Computed values

r2SCAN gives Hf4NbC5 (space group I4/m) an ε$_{2}$ at 3 eV excluding the intraband (Drude) term of 12 and an ε$_{2}$ at 5 eV excluding the intraband (Drude) term of 11.
r2SCAN gives tetragonal Co2CeGe2 (space group No. 139) an ε$_{2}$ at 3 eV excluding the intraband (Drude) term of 9.9 and an ε$_{2}$ at 5 eV excluding the intraband (Drude) term of 10.
r2SCAN gives VFeNiGa (space group #216) an ε$_{2}$ at 3 eV excluding the intraband (Drude) term of 17 and an ε$_{2}$ at 5 eV excluding the intraband (Drude) term of 7.6.
r2SCAN predicts that MgAu$_{10}$ (space group #12) has an ε$_{2}$ at 3 eV excluding the intraband (Drude) term of 8.6 and an ε$_{2}$ at 5 eV excluding the intraband (Drude) term of 4.4.
r2SCAN gives Ca2LaCu2Zn2Si4 (space group Immm) an ε$_{2}$ at 0.5 eV excluding the intraband (Drude) term of 37, an ε$_{2}$ at 0.75 eV excluding the intraband (Drude) term of 35, an ε$_{2}$ at 1 eV excluding the intraband (Drude) term of 24, an ε$_{2}$ at 1.25 eV excluding the intraband (Drude) term of 18, an ε$_{2}$ at 1.5 eV excluding the intraband (Drude) term of 12 and an ε$_{2}$ at 2 eV excluding the intraband (Drude) term of 12.
r2SCAN gives Sr$_{3}$Ir$_{2}$Ge$_{4}$ (space group #12) an ε$_{2}$ at 3 eV excluding the intraband (Drude) term of 9.9 and an ε$_{2}$ at 5 eV excluding the intraband (Drude) term of 5.5.
r2SCAN gives Y$_{2}$Ir$_{3}$Al$_{9}$ (space group #63) an ε$_{2}$ at 0.5 eV excluding the intraband (Drude) term of 30, an ε$_{2}$ at 0.75 eV excluding the intraband (Drude) term of 22, an ε$_{2}$ at 1 eV excluding the intraband (Drude) term of 14, an ε$_{2}$ at 1.25 eV excluding the intraband (Drude) term of 7.2, an ε$_{2}$ at 1.5 eV excluding the intraband (Drude) term of 9.0 and an ε$_{2}$ at 2 eV excluding the intraband (Drude) term of 15.
r2SCAN predicts that MgZrSb (space group #129) has an ε$_{2}$ at 0.5 eV excluding the intraband (Drude) term of 2.3, an ε$_{2}$ at 0.75 eV excluding the intraband (Drude) term of 2.6, an ε$_{2}$ at 1 eV excluding the intraband (Drude) term of 2.5, an ε$_{2}$ at 1.25 eV excluding the intraband (Drude) term of 2.9, an ε$_{2}$ at 1.5 eV excluding the intraband (Drude) term of 5.3 and an ε$_{2}$ at 2 eV excluding the intraband (Drude) term of 13.
r2SCAN predicts that La$_{2}$PdAu$_{3}$In$_{4}$ (space group #115) has an ε$_{2}$ at 3 eV excluding the intraband (Drude) term of 11 and an ε$_{2}$ at 5 eV excluding the intraband (Drude) term of 6.2.
r2SCAN gives Sc$_{3}$CuIn$_{3}$Si$_{2}$ (space group #189) an ε$_{2}$ at 0.5 eV excluding the intraband (Drude) term of 22, an ε$_{2}$ at 0.75 eV excluding the intraband (Drude) term of 23, an ε$_{2}$ at 1 eV excluding the intraband (Drude) term of 27, an ε$_{2}$ at 1.25 eV excluding the intraband (Drude) term of 38, an ε$_{2}$ at 1.5 eV excluding the intraband (Drude) term of 29 and an ε$_{2}$ at 2 eV excluding the intraband (Drude) term of 23.
r2SCAN predicts that Y$_{6}$C$_{2}$PS$_{3}$ (space group #12) has an ε$_{2}$ at 3 eV excluding the intraband (Drude) term of 5.2 and an ε$_{2}$ at 5 eV excluding the intraband (Drude) term of 6.6.
r2SCAN predicts that alpha′-Ag$_{3}$In (space group #221) has an ε$_{2}$ at 0.5 eV excluding the intraband (Drude) term of 17, an ε$_{2}$ at 0.75 eV excluding the intraband (Drude) term of 26, an ε$_{2}$ at 1 eV excluding the intraband (Drude) term of 20, an ε$_{2}$ at 1.25 eV excluding the intraband (Drude) term of 17, an ε$_{2}$ at 1.5 eV excluding the intraband (Drude) term of 18 and an ε$_{2}$ at 2 eV excluding the intraband (Drude) term of 6.9.
r2SCAN gives EuAg$_{5}$ (space group #191) an ε$_{2}$ at 3 eV excluding the intraband (Drude) term of 2.4 and an ε$_{2}$ at 5 eV excluding the intraband (Drude) term of 4.3.
r2SCAN predicts that YCu$_{5}$Zn$_{7}$ (space group #44) has an ε$_{2}$ at 0.5 eV excluding the intraband (Drude) term of 167, an ε$_{2}$ at 0.75 eV excluding the intraband (Drude) term of 80, an ε$_{2}$ at 1 eV excluding the intraband (Drude) term of 49, an ε$_{2}$ at 1.25 eV excluding the intraband (Drude) term of 25, an ε$_{2}$ at 1.5 eV excluding the intraband (Drude) term of 18 and an ε$_{2}$ at 2 eV excluding the intraband (Drude) term of 13.
r2SCAN+rVV10 gives BaInBi$_{3}$ (space group #31) an ε$_{2}$ at 3 eV excluding the intraband (Drude) term of 16 and an ε$_{2}$ at 5 eV excluding the intraband (Drude) term of 5.3.
r2SCAN gives TaMo$_{5}$ (space group #123) an ε$_{2}$ at 0.5 eV excluding the intraband (Drude) term of 33, an ε$_{2}$ at 0.75 eV excluding the intraband (Drude) term of 23, an ε$_{2}$ at 1 eV excluding the intraband (Drude) term of 31, an ε$_{2}$ at 1.25 eV excluding the intraband (Drude) term of 35, an ε$_{2}$ at 1.5 eV excluding the intraband (Drude) term of 34 and an ε$_{2}$ at 2 eV excluding the intraband (Drude) term of 26.